With r2SCAN, we obtain for Ga at the Pt position in ZrPt2Ag (I4/mmm, no. 139) (1 out of 16) a cell length a of 4.100 Å, a lattice parameter c of 8.012 Å, a ⟨d⟩ from the doped site to its 12 NNs of 2.875 Å and a relative change in volume per atom of 0.258 %. With r2SCAN, we obtain for Mg2PdAu3Zn10 (Cm, no. 8) (remark: doubtful) a MgPd2Zn5–MgAu2Zn5 mixing energy (Immm endmembers as reference) of 4.462 meV per atom. Calculations on SrRuAgP (P4/nmm, no. 129) with PBEsol yield an electronic DOS in a window of about ±0.4 eV centered on the Fermi energy of 0.416 states/eV per atom. With r2SCAN+rVV10, we obtain for Ga at the Si position in wurtz-stannite MgCu2SiS4 (1 out of 4) a ΔE_sub of 0.4 eV. Calculations on a neutral missing Al atom (site 3 of 3) in Ga3Al4BN8 (Cm, no. 8) (supercell size: 32 atoms) with TASK (remark: doubtful: the cell, or its vacuum, may be too small for this result) yield a calculated widest band gap in the vicinity of the Fermi level of 3.066 eV and a calculated energy separation between the highest filled and lowest empty states of 0.915 eV. Calculations on Rb substituting for Sr (10-fold site) in Sr3TiO5 (I4/mcm) (1 in 12) with BLYP (remark: doubtful: it includes the strain energy of another functional's geometry) yield a ΔE_sub of 3.3 eV. With LDA, we obtain for Cd substituting for Zr in monoclinic ZrO2 (P21/c) (1 in 8) (remark: doubtful: it includes the strain energy of another functional's geometry) a ΔE_sub of 11.6 eV. Calculations on the (0001) face of Ti2VMo2 (R-3m, no. 166) (9.0 Å slab) with r2SCAN yield a mean nearest-neighbour distance of 2.561 Å, a slab thickness between the outermost nuclei of 7.766 Å and a min. internuclear distance of 2.515 Å.